First-principles data

We ran r2SCAN+rVV10 on ordered Ba₀.₅Ca₀.₅O₂ (space group C2/m, No. 12) and found that its total magnetic moment per atom is 0.00 μB/atom. When Y₃NTe₃ (space group P2₁/c, No. 14) is calculated with r2SCAN, the G-modulus is 23 GPa and the elastic modulus (E) is 61 GPa.